First-principles data

According to PET-OMAD-S (machine-learned potential), Ga2Al2Sb3As (Pm) has a compression modulus of 52 GPa.